Q: What does PBEsol give for AgYSe₂ in P3m1?
A: The formation enthalpy is -1.20 eV per atom.

Q: What does HISS+SOC give for GaHg₂CuSe₄ in I-42m?
A: The calculated bandgap is 0.89 eV.

Task: estimate the mTASK result for AuCuAl2Se4 in I-4 (+3.38% shear strain between [100] and [001]).
Answer: calculated lowest direct band-gap energy E_dir 1.843 eV

Q: What does GAM give for CdCN2 in I-42d (on the lattice of ZnCN2) (remark: doubtful: a control may not isolate what it is meant to, or may not be quite as described)?
A: The mean electronic dielectric constant ε_∞ is 3.992.